formula; system; method; remark; ionic contribution to the polarization based on formal charges [μC/cm2]
Ruddlesden-Popper-type Sr5Ti4O13 with barium substituting for 4 of the strontium atoms in 2 formula units; lowest arrangement found, stress-free, space group Fmm2, the ideal Ruddlesden-Popper cell's axes a ≤ b; r²SCAN+rVV10; "not checked against measurements; functionals disagree on how polar it is; the cell is polar, so this may be a frozen ferroelectric's response; includes local shifts around the defects"; 8.3
Nb-substituted perovskite KTaO3 (4 Nb on Ta sites per 8 formula units); one quasi-random cell, stress-free, space group Cc, pseudocubic axes a ≤ b ≤ c; LDA; "not checked against measurements; the cell is polar, so this may be a frozen ferroelectric's response; the soft mode is very sensitive to the pseudopotentials; includes local shifts around the defects"; 9.8
defective SrHfO3 in the perovskite structure with 1 Sr vacancy and 1 Hf-site W per 8 f.u.; lowest arrangement found, stress-free, space group P1, pseudocubic axes a ≤ b ≤ c; r²SCAN+rVV10; "not checked against measurements; the cell is polar, so this may be a frozen ferroelectric's response; includes local shifts around the defects"; 5.4
perovskite-type CaTiO3/CaHfO3 superlattice with (001) interfaces; 1 and 1 cation planes in turn, stress-free, space group P21, pseudocubic axes a ≤ b; r²SCAN+rVV10; "not checked against measurements; the cell is polar, so this may be a frozen ferroelectric's response"; 6.0
Sr-site co-substituted SrZrO3 perovskite (1 La + 1 Li, 8-f.u. cell); lowest arrangement found, stress-free, space group Pm, pseudocubic axes a ≤ b ≤ c; LDA; "not checked against measurements; the cell is polar, so this may be a frozen ferroelectric's response; includes local shifts around the defects"; 13.4
La-substituted rutile TiO2 (8-f.u. supercell, 2 La_Ti, 1 oxygen vacancy); lowest arrangement found, (101) film clamped to the lattice of SnO2, space group P1, the ideal rutile cell's axes; LDA; "not checked against measurements; the rutile cell is probably only metastable; the rutile cell is partly reconstructed; for one orientation of the dopants; the film keeps a shear from its dopants' order; undoped rutile TiO2 comes out much too soft; includes local shifts around the defects"; 11.5
perovskite BaZrO3 with 1 Ca for Zr and 1 O vacancy in 8 formula units; lowest arrangement found, stress-free, space group Pm, pseudocubic axes a ≤ b ≤ c; LDA; "not checked against measurements; the cell is polar, so this may be a frozen ferroelectric's response; includes local shifts around the defects"; 2.1
SrTiO3 in the perovskite structure with 2 Bi and 2 Sc substituting for Sr and Ti, respectively, per 8 f.u.; one quasi-random cell, stress-free, space group Cc, pseudocubic axes a ≤ b ≤ c; LDA; "not checked against measurements; the cell is polar, so this may be a frozen ferroelectric's response; omits the quantum motion that keeps real SrTiO3 non-polar; includes local shifts around the defects"; 29.0
perovskite-type BaTiO3/BaZrO3 superlattice with (111) interfaces; 3 and 1 cation planes in turn, stress-free, space group Cm, pseudocubic axes a ≤ b ≤ c; LDA; "not checked against measurements; functionals give different space groups; the cell is polar, so this may be a frozen ferroelectric's response"; 8.6
rs-BaO (16-f.u. supercell, 1 Ba replaced with Ca); stress-free, space group R3m, pseudocubic axes a ≤ b ≤ c; LDA; "not checked against measurements; the cell is polar, so this may be a frozen ferroelectric's response; includes local shifts around the defects"; 7.0
anatase TiO2 with 4 Mg for Ti and 8 Sb for Ti in 12 formula units; lowest arrangement found, stress-free, space group Cm, the ideal anatase cell's axes a ≤ b; PBEsol; "not checked against measurements; includes local shifts around the defects"; 2.5
a (110) superlattice of perovskite SrTiO3 and SrZrO3; 3 and 1 cation planes in turn, stress-free, space group P21, pseudocubic axes a ≤ b; PBEsol; "not checked against measurements; the cell is polar, so this may be a frozen ferroelectric's response; omits the quantum motion that keeps real SrTiO3 non-polar"; 16.6
TiO2:Ta,Li (rutile, 3 Ta_Ti + 1 Li_Ti in 16 f.u.); lowest arrangement found, stress-free, space group Cm, the ideal rutile cell's axes a ≤ b; r²SCAN+rVV10; "not checked against measurements; the rutile cell can't hold a distortion that may lower it; functionals disagree on how polar it is; the cell is polar, so this may be a frozen ferroelectric's response; undoped rutile TiO2 comes out much too soft; includes local shifts around the defects"; 3.6